First-principles data

| Compound | Space group | Case | Theory | Remark | Result |
|---|---|---|---|---|---|
| ordered ScSe0.5S0.5 | R3m | C_i^×, 52 atoms per supercell, pure elements as reference | r2SCAN | - | ΔEf 2.8 eV |
| α-germanium selenide | - | Nb_Ge, dopant: Nb, 25% | LDA | doubtful: a missing or small moment may come from starting with too little spin, or none | calculated E_LUMO − E_HOMO 0.000 eV |